| formula | system | functional | remark | result |
|---|---|---|---|---|
| bare θ-TaN(0001), ending in Ta | surface Ta atom (bonded to 3 N, and to O and 2 C of the adsorbate; 0.1 Å above the adsorbate-free surface's top heavy atom) beside reacted Mo(CO)6 (split into C5MoO5 (on Ta) and CO (on Ta)), 1.12 nm⁻² coverage | r2SCAN ΔSCF on r2SCAN+rVV10 geometries | its lab check passed, but had no case like this; the surface is metastable, as it has a lower form; its calibration, in a metal, may not carry over; other products may be lower | Ta 4f7/2 binding energy (referenced to the Fermi level, calibrated to one measured line) 23.55 eV |
| pristine tantalum (110) substrate | surface Ta atom (bonded to 10 Ta, and to Cl of the adsorbate; 0.1 Å above the adsorbate-free surface's top heavy atom; one of 6 alike) beside the adsorbed product of the step TiCl3* → TiCl2* + Cl* (earlier: TiCl4 dissociates at its bond to Cl), 0.81 nm⁻² coverage | r2SCAN ΔSCF on r2SCAN+rVV10 geometries | its lab check passed, but had no case like this; may be in another magnetic state; the product may have lower forms | Ta 4f7/2 binding energy (referenced to the Fermi level, calibrated to one measured line) 22.10 eV; Ta 4f7/2 relative binding energy (substrate line set to zero) 0.53 eV; ΔBE_initial(Ta 4f7/2) vs. substrate peak 0.61 eV; final-state contribution to the Ta 4f7/2 core-level shift relative to the substrate peak -0.08 eV |